Computed values

Crystal & Symmetry & Case & Functional & Remark & Result \\
\hline
TaVO5 & P21/m & (010) surface, 7.4 Å film & DFT-PBEsol & - & ionisation energy 6.7 eV \\
ordered Ga$_{0.375}$Al$_{0.625}$Sb$_{0.875}$As$_{0.125}$ & P1, No. 1 & - & TPSS & doubtful: it includes the strain energy of another functional's geometry & enthalpy of formation -0.2 eV atom⁻¹ \\
HfScSi (10-10) & P6$_3$/mmc, No. 194 & 12.1 Å film & PET-OMat-S (machine-learned potential) & - & γ$_{surf}$ 1.5 J/m2 \\
VTiTa$_2$C$_4$ (010) & C2/m, No. 12 & 4.6 Å film & DFT-PBEsol & - & nearest-neighbor distance averaged over all atoms 2.087 Å; vertical distance between the film's topmost and bottommost nuclei 3.166 Å; closest atom–atom distance 1.991 Å \\
GeSiO4 & P21/c & (010) surface, 4.4 Å film & HSE06@PBE & - & electron affinity χ 5.2 eV \\
Pd$_3$Pt$_2$NiSi$_3$ & Amm2, No. 38 & - & DFT-PBEsol & - & ρ 11.61 g cm⁻³; nearest-neighbor distance averaged over all atoms 2.403 Å; length of lattice vector a 3.458 Å; lattice parameter b 11.16 Å; unit cell dimension c 6.315 Å; avg. distance from Pt to its 4 NNs 2.515 Å \\
Ni$_5$Fe$_3$B$_4$ & Pm, No. 6 & - & DFT-r2SCAN & - & DOS within ~0.4 eV of E$_F$ 0.570 states/eV per atom; near-E$_F$ spin polarization -44.43 %; highest spin magnetic moment among all atomic sites 2.556 Bohr magnetons \\
ScSbSeTe$_2$ & R3m, No. 160 & $\mathrm{I_{Te}}$ defect (next to 3 Sc), 1 in 14 & PBE+D3(BJ) & - & length of lattice vector a 4.049 Å; unit cell dimension c 29.42 Å; average of the 3 shortest interatomic distances from the doping site 2.955 Å; relative change in mean atomic volume 0.421 % \\